We ran GGA-PBE on MgMnTe2 (#31) (remark: not the ground state) and found that its magnetization M is 1.25 μ_B/atom.